| Compound | System | Theory | Remark | Result |
|---|---|---|---|---|
| isolated neutral H–Os atom pair | lowest potential curve found, separated-atom asymptote set to zero | scalar-relativistic PBE0 | not checked against measurements; lacks spin-orbit coupling, which matters here | two-body interaction energy at 1 Å separation 6.104 eV; two-body interaction energy at 1.1 Å separation 2.164 eV; two-body interaction energy at 1.2 Å separation -0.231 eV; two-body interaction energy at 1.3 Å separation -1.634 eV |
| an isolated pair of neutral Co and Br atoms | lowest electronic state found, relative to the separate atoms | scalar-relativistic LDA | not checked against measurements | two-body interaction energy at 2 Å separation -4.080 eV |
| an isolated pair of neutral Sc and Ru atoms | lowest electronic state found, relative to the separate atoms | scalar-relativistic CCSD(T) | not checked against measurements | two-body interaction energy at 0.7 Å separation 527.2 eV; two-body interaction energy at 0.8 Å separation 299.9 eV; two-body interaction energy at 0.9 Å separation 173.5 eV; two-body interaction energy at 1 Å separation 102.2 eV; two-body interaction energy at 1.1 Å separation 60.24 eV; two-body interaction energy at 1.2 Å separation 34.43 eV |
| isolated neutral Na–Mo atom pair | lowest potential curve found, separated-atom asymptote set to zero | scalar-relativistic MP2 | not checked against measurements | two-body interaction energy at 0.6 Å separation 514.4 eV; two-body interaction energy at 0.7 Å separation 299.6 eV; two-body interaction energy at 0.8 Å separation 187.7 eV; two-body interaction energy at 0.9 Å separation 124.7 eV; two-body interaction energy at 1 Å separation 84.78 eV; two-body interaction energy at 1.1 Å separation 57.83 eV |
| isolated neutral Al–Ta atom pair | lowest potential curve found, separated-atom asymptote set to zero | scalar-relativistic CCSD(T) | not checked against measurements; lacks spin-orbit coupling, which matters here; less sure, as one determinant describes the pair poorly | two-body interaction energy at 2 Å separation 0.512 eV |
| isolated neutral Br–Cs atom pair | lowest potential curve found, separated-atom asymptote set to zero | scalar-relativistic PBE0 | not checked against measurements | two-body interaction energy at 1.3 Å separation 81.70 eV; two-body interaction energy at 1.4 Å separation 57.18 eV; two-body interaction energy at 1.5 Å separation 39.89 eV; two-body interaction energy at 1.6 Å separation 27.94 eV; two-body interaction energy at 1.8 Å separation 13.16 eV; two-body interaction energy at 2 Å separation 4.945 eV |
| isolated neutral F–Zn atom pair | lowest potential curve found, separated-atom asymptote set to zero | scalar-relativistic MP2 | not checked against measurements | two-body interaction energy at 1 Å separation 35.00 eV; two-body interaction energy at 1.1 Å separation 18.55 eV; two-body interaction energy at 1.2 Å separation 8.754 eV; two-body interaction energy at 1.3 Å separation 3.041 eV; two-body interaction energy at 1.4 Å separation -0.209 eV; two-body interaction energy at 1.5 Å separation -1.976 eV |
| isolated neutral Ar–Sr atom pair | lowest potential curve found, separated-atom asymptote set to zero | scalar-relativistic r2SCAN | not checked against measurements | two-body interaction energy at 2 Å separation 4.680 eV; two-body interaction energy at 2.2 Å separation 2.360 eV; two-body interaction energy at 2.4 Å separation 1.224 eV; two-body interaction energy at 2.6 Å separation 0.677 eV; two-body interaction energy at 2.8 Å separation 0.409 eV; two-body interaction energy at 3 Å separation 0.269 eV |
| isolated neutral Cr–Mn atom pair | lowest potential curve found, separated-atom asymptote set to zero | scalar-relativistic LDA | not checked against measurements | two-body interaction energy at 1.1 Å separation 23.14 eV; two-body interaction energy at 1.2 Å separation 10.07 eV; two-body interaction energy at 1.3 Å separation 3.000 eV; two-body interaction energy at 1.4 Å separation -0.506 eV; two-body interaction energy at 1.5 Å separation -1.936 eV; two-body interaction energy at 1.6 Å separation -2.246 eV |
| an isolated pair of neutral He and B atoms | lowest electronic state found, relative to the separate atoms | scalar-relativistic r2SCAN | not checked against measurements | two-body interaction energy at 0.05 Å separation 2223.1 eV; two-body interaction energy at 0.07 Å separation 1445.4 eV; two-body interaction energy at 0.1 Å separation 892.0 eV; two-body interaction energy at 0.125 Å separation 650.2 eV; two-body interaction energy at 0.15 Å separation 497.0 eV; two-body interaction energy at 0.2 Å separation 317.4 eV |
| isolated neutral Li–Ba atom pair | lowest potential curve found, separated-atom asymptote set to zero | scalar-relativistic PBE0 | not checked against measurements | two-body interaction energy at 0.8 Å separation 98.87 eV; two-body interaction energy at 0.9 Å separation 67.23 eV; two-body interaction energy at 1 Å separation 47.16 eV; two-body interaction energy at 1.1 Å separation 33.57 eV; two-body interaction energy at 1.2 Å separation 23.96 eV; two-body interaction energy at 1.3 Å separation 17.05 eV |
| isolated neutral Cd–La atom pair | lowest potential curve found, separated-atom asymptote set to zero | scalar-relativistic CCSD(T) | not checked against measurements | two-body interaction energy at 1 Å separation 290.6 eV; two-body interaction energy at 1.1 Å separation 185.9 eV; two-body interaction energy at 1.2 Å separation 122.1 eV; two-body interaction energy at 1.3 Å separation 82.26 eV; two-body interaction energy at 1.4 Å separation 56.58 eV; two-body interaction energy at 1.5 Å separation 39.49 eV |
| an isolated pair of neutral Rb and Nb atoms | lowest electronic state found, relative to the separate atoms | scalar-relativistic CCSD(T) | not checked against measurements | two-body interaction energy at 1.5 Å separation 27.50 eV; two-body interaction energy at 1.6 Å separation 18.50 eV; two-body interaction energy at 1.8 Å separation 8.183 eV; two-body interaction energy at 2 Å separation 3.481 eV |
| isolated neutral As–Tl atom pair | lowest potential curve found, separated-atom asymptote set to zero | scalar-relativistic LDA | not checked against measurements | two-body interaction energy at 0.8 Å separation 582.5 eV; two-body interaction energy at 0.9 Å separation 356.4 eV; two-body interaction energy at 1 Å separation 219.2 eV |
| isolated neutral Rb–Re atom pair | lowest potential curve found, separated-atom asymptote set to zero | scalar-relativistic CCSD(T) | not checked against measurements; lacks spin-orbit coupling, which matters here | two-body interaction energy at 1.8 Å separation 8.611 eV; two-body interaction energy at 2.2 Å separation 2.467 eV; two-body interaction energy at 2.4 Å separation 1.373 eV |
| isolated neutral Mg–Cl atom pair | lowest potential curve found, separated-atom asymptote set to zero | scalar-relativistic Hartree-Fock | not checked against measurements | two-body interaction energy at 0.9 Å separation 82.92 eV; two-body interaction energy at 1 Å separation 58.02 eV; two-body interaction energy at 1.1 Å separation 40.93 eV; two-body interaction energy at 1.2 Å separation 28.15 eV; two-body interaction energy at 1.3 Å separation 18.40 eV; two-body interaction energy at 1.4 Å separation 11.24 eV |
| an isolated pair of neutral He and Nb atoms | lowest electronic state found, relative to the separate atoms | scalar-relativistic MP2 | not checked against measurements | two-body interaction energy at 0.07 Å separation 9746.5 eV; two-body interaction energy at 0.1 Å separation 5695.8 eV; two-body interaction energy at 0.125 Å separation 3945.8 eV; two-body interaction energy at 0.15 Å separation 2858.9 eV; two-body interaction energy at 0.2 Å separation 1661.3 eV; two-body interaction energy at 0.25 Å separation 1073.7 eV |
| isolated neutral Na–Re atom pair | lowest potential curve found, separated-atom asymptote set to zero | scalar-relativistic PBE0 | not checked against measurements; lacks spin-orbit coupling, which matters here | two-body interaction energy at 2.6 Å separation -0.032 eV |
| free pair of neutral tantalum atoms | lowest potential curve found, separated-atom asymptote set to zero | scalar-relativistic PBE0 | not checked against measurements; lacks spin-orbit coupling, which matters here | two-body interaction energy at 1.8 Å separation -0.053 eV; two-body interaction energy at 2 Å separation -2.921 eV |
| isolated neutral Ti–Kr atom pair | lowest potential curve found, separated-atom asymptote set to zero | scalar-relativistic MP2 | not checked against measurements | two-body interaction energy at 1.5 Å separation 19.31 eV; two-body interaction energy at 1.6 Å separation 13.64 eV; two-body interaction energy at 1.8 Å separation 6.694 eV; two-body interaction energy at 2 Å separation 3.313 eV; two-body interaction energy at 2.2 Å separation 1.734 eV; two-body interaction energy at 2.4 Å separation 0.995 eV |
| an isolated pair of neutral B and Ba atoms | lowest electronic state found, relative to the separate atoms | scalar-relativistic LDA | not checked against measurements | two-body interaction energy at 0.45 Å separation 809.7 eV; two-body interaction energy at 0.5 Å separation 607.1 eV; two-body interaction energy at 0.6 Å separation 351.9 eV; two-body interaction energy at 0.7 Å separation 214.8 eV; two-body interaction energy at 0.8 Å separation 138.2 eV; two-body interaction energy at 0.9 Å separation 91.61 eV |
| free pair of neutral rhodium atoms | lowest potential curve found, separated-atom asymptote set to zero | scalar-relativistic LDA | not checked against measurements | two-body interaction energy at 1.4 Å separation 22.23 eV; two-body interaction energy at 1.5 Å separation 11.09 eV; two-body interaction energy at 1.6 Å separation 4.097 eV; two-body interaction energy at 1.8 Å separation -2.481 eV; two-body interaction energy at 2 Å separation -4.300 eV; two-body interaction energy at 2.2 Å separation -4.704 eV |
| isolated neutral Xe–Pt atom pair | lowest potential curve found, separated-atom asymptote set to zero | scalar-relativistic PBE0 | not checked against measurements | two-body interaction energy at 0.9 Å separation 544.6 eV; two-body interaction energy at 1 Å separation 344.4 eV; two-body interaction energy at 1.1 Å separation 218.5 eV |
| isolated neutral N–Ta atom pair | lowest potential curve found, separated-atom asymptote set to zero | scalar-relativistic Hartree-Fock | not checked against measurements; lacks spin-orbit coupling, which matters here | two-body interaction energy at 0.8 Å separation 135.3 eV; two-body interaction energy at 0.9 Å separation 77.41 eV; two-body interaction energy at 1 Å separation 43.79 eV; two-body interaction energy at 1.1 Å separation 24.04 eV; two-body interaction energy at 1.2 Å separation 12.33 eV; two-body interaction energy at 1.3 Å separation 5.380 eV |